Simulation summary

compound  symmetry  theory  remark  result
hexagonal MoTe$_2$(0001)/tetragonal AlInAs$_2$(100) [zincblende (110)] junction, lattice match 2  -  r2SCAN+rVV10  -  work of separation 0.261 J/m²; shortest distance across 3.55 Å; interface dipole -0.127 eV
F-43m GaSb(110) on F-43m BN(110)  -  r2SCAN+rVV10  -  work of separation 0.330 J/m²; shortest distance across 2.61 Å; interface dipole -1.06 eV
cubic Cs$_2$TeBr$_6$(100)/orthorhombic antiperovskite Ba$_3$GeO(010)  -  r2SCAN+rVV10 with HSE06 band edges  -  valence offset (film less substrate) -0.870 eV; conduction offset (film less substrate) 0.987 eV
tetragonal Ca$_3$BN$_3$(110) contacted by hexagonal Pm(0001)  -  r2SCAN+rVV10 with HSE06 band edges  this method failed a lab check: a barrier's change between two metals on one substrate; 4f levels left out  electron barrier -0.121 eV; hole barrier 1.41 eV
cubic TiC(100)/orthorhombic BaAg$_2$(121) junction  -  r2SCAN+rVV10  -  work of separation 1.36 J/m²; shortest distance across 2.24 Å; contact potential 1.96 eV
Cr(110) on Al2O3(01−12) (corundum structure)  -  r2SCAN+rVV10 with HSE06 band edges  -  electron barrier 3.76 eV
Y$_6$Al$_2$N  Fm$\bar{3}$m  r²SCAN  -  formation energy -0.62 eV per atom
hexagonal Mo$_2$GaC(10$\bar{1}$2)/rhombohedral BaNiF$_6$(11$\bar{2}$0) junction  -  r2SCAN+rVV10  -  shortest distance across 1.94 Å; interface dipole -3.12 eV